Calculated properties

DFT-PBE run on La2YLuO6 (Pm), biaxially strained by +0.8% in the (100) plane finished: maximum first-shell Lu–neighbour separation r_max = 2.699 Å, ε_⊥ (normal to the (100) plane) = -0.852 %
DFT-PBEsol run on LuGaPAs (Pmm2) finished: maximum first-shell Lu–neighbour separation r_max = 2.693 Å